Formula, Symmetry, Case, Theory, Remark, Substitution energy [eV]
scheelite-type LuVO4, I41/a, "K substituting for Lu, 1 in 8", r2SCAN meta-GGA, -, 10.20
AlRu₂Nb, No. 225, "Li_Nb defect, 1/8 substitution", r2SCAN meta-GGA, -, 2.77
Co4N, Pm-3m, "Se substituting for N, 1 in 8", r2SCAN meta-GGA, doubtful: it includes the strain energy of another functional's geometry, 4.13
NbTa₂Hf₃C₆, No. 2, "B_C defect (next to 3 Hf, 2 Nb and 1 Ta), 1/12 substitution", PET-OMat-S (machine-learned potential), -, 0.44
Co₂CaBP, No. 107, "Fe_Co defect, 1/10 substitution", HSE06 hybrid DFT, -, 0.87
MoNb₂Zr₃N₆, No. 156, "Ta_Nb defect (site 2 of 2), 1/8 substitution", PET-OMat-S (machine-learned potential), -, -0.11
Pd12Ag3Ga, P4/mmm, "Pt substituting for Ag (site 1 of 2), 1 in 6", DFT (PBEsol), doubtful, -0.07
Zn₂CdMgSe₄, No. 121, "Br_Se defect, 1/16 substitution", r2SCAN meta-GGA, -, 1.36